Within G0W0@ωB97X-D3(BJ)//ωB97X-D3(BJ), gaseous Ge(NH2) (name: amidogermanium) (remark: not checked against measurements) is found to have an IE of occupied level 7, numbered from the top with degenerate levels merged of 16.9 eV and an IE of occupied level 8, numbered from the top with degenerate levels merged of 26.5 eV.

Within DD-PBE0 on HSE06 geometries, the iron–fluorine complex (Fe_Ga–F_O) in beta-gallia (charge 0, spin 2, on the O site with 3 Ga at a mean 1.91 Å and the Ga site with 6 O at a mean 2.00 Å, about C1 symmetry, nucleus: Ga with 4 O at 1.82 to 1.87 Å, 3.3 Å from the atom with the most spin) is found to have a ⁶⁹Ga quadrupolar coupling constant CQ of 18.0 MHz and a spin-up minus spin-down electron count in the atom's Voronoi cell of 0.004 electrons.

Within DD-RSH-CAM, a magnesium interstitial (Mg_i) in galena (lead sulphide) (No. 225) (remark: a further charge may be stable; a lower state may be missing; this method missed its lab check) is found to have a maximum stable charge state, q_max of 2 e and a lowest stable charge state of 0.00 e.

Within ωB97M-V/C-PCM//B3LYP-D4, the aqueous cleavage of the Ge-Si bond of GeH2(SiH3)-SiH3 (a cluster model of SiGe) by OH⁻ (no further explicit waters, etchant at 1 mol/L, direct path with no adduct) (remark: this method missed its lab check; with so few waters the barrier may be far off; ωB97M-V's barriers for Ge and SiGe are far above those from measured etch rates) is found to have an activation free energy at 25 °C (largest rise from the reactants or any earlier minimum) of 54.1 kJ/mol and a log10 k (Eyring, per bond, k in s⁻¹, 25 °C, 1 M etchant) of 3.3.

N solutes at the coherent Σ3 (112) twin, tilt axis [1-10], in bcc W (at interstitial sites, 2.71 atoms nm⁻² of solute) was studied in PBEsol + SOC + Landauer transport (remark: the same calculation in r2SCAN missed its lab check on pure metals' clean boundaries; may not be converged), where its change in specific resistance relative to the clean grain boundary equals 0.13 fΩ m², its area-normalized resistance equals 1.32 fΩ m², its average probability of electron reflection equals 50.8 % and its Landauer G/A equals 0.3839 ×10¹⁵ S/m².

A surface O atom (bonded to H and Zr, and to Hf of the adsorbate; 0.2 Å above the adsorbate-free surface's top heavy atom) beside intact adsorbed Hf(NMe2)4 on hydroxylated monoclinic ZrO2(-111), with 4.5 bridging OH per nm² (coverage 0.75 per nm²) was studied in r²SCAN+rVV10 (remark: a bond of the surface opens), where its d(O–H) equals 0.96 angstrom, its d(O–Zr) equals 2.17 angstrom and its substrate–adsorbate bond distance d(O–Hf) equals 2.16 angstrom.

Within r2SCAN, the phosphorus–magnesium complex (P_In–Mg_In) in ZB indium(III) phosphide (charge -1, C1 symmetry, atom: the defect's P, with 3 P as neighbours) (remark: further local modes may be missing) is found to have an ωE (stiffest axis, all other atoms clamped) of 327 1/cm, an Einstein-oscillator wavenumber ν̃_E for one atom vibrating along its second-stiffest axis in an otherwise rigid lattice of 311 1/cm and a lowest vibrational wavenumber from the single-atom partial Hessian (all other atoms frozen) of 228 1/cm.

Within r²SCAN with a full core hole, an O atom (neighbours Ga at 1.88 Å (which has 5 O), Ga at 1.89 Å (5 O), In at 2.21 Å (6 O)) in non-crystalline In–Ga–Zn oxide with [In]:[Ga]:[Zn] = 2:3:1 (defect-free, melt-quenched sample 6, broadened by 1 eV, energy scale aligned to the experimental peak of ZnO) (remark: such values missed their lab check; a learned potential made the glass) is found to have an oxygen K-edge XAS onset (0.25 Mb cross-section threshold) of 532.22 eV, a centroid energy of the O K-edge absorption spectrum between 528 and 548 eV of 538.67 eV, a photon energy of the 1st of 2 absorption maxima at the oxygen K edge of 534.0 eV and a photon energy of O K-edge absorption peak 2 of 2 of 540.5 eV.

Within LDA on r²SCAN+rVV10 geometries, a (0001) slab of GaN in the wurtzite structure between the LaO faces of shorted LaNiO3(001) electrodes (N = 8 cation layers, cubic (Pm-3m) perovskite LaNiO3 electrodes in-plane strained to the film, one domain) (remark: the same calculation in r2SCAN+rVV10 missed its lab check; an electrode reconstructed; an interface reacted; includes any change in the interface's bonding) is found to have an n-type SBH difference between polarization states (away from minus toward the electrode) of 0.91 eV.

Within r²SCAN+rVV10//rev-vdW-DF2, COOH* dissociation to CO2* + H* at the (100) surface of rhodium (remark: not checked against measurements) is found to have a reaction energy at infinite separation of the adsorbed species of 0.01 eV.

Within r²SCAN + transition-state theory with a kT/h prefactor, V_O near the Al2O3/InP(001) interface (In-terminated InP) (0.1 Å into the amorphous Al2O3 from interface 1, the upper cation-terminated (001) face of InP against Al2O3, total charge +2, reaction: H in the O vacancy + H on a nearby anion → the vacancy + H2) (remark: one path at one site in one model; the reactants have a lower arrangement; not checked against measurements) is found to have a log10 of the zero-point-energy-corrected forward reaction frequency in Hz (s⁻¹) at 125 °C of -15.3 and a log10 of the zero-point-energy-corrected forward reaction frequency in Hz (s⁻¹) at 400 °C of -3.5.

Interstitial C paired with V substituting for Cu in copper (No. 225) (108-atom host supercell) was studied in PBEsol on rescaled r²SCAN geometries (remark: not checked against measurements; only an order of magnitude, with no vibrational entropy), where its log₁₀ Keq for the pairing reaction X + Y ⇌ XY at 100 °C (dilute limit, concentrations normalized per host atom) equals 16.4 and its log₁₀ Keq for the pairing reaction X + Y ⇌ XY at 400 °C (dilute limit, concentrations normalized per host atom) equals 9.4.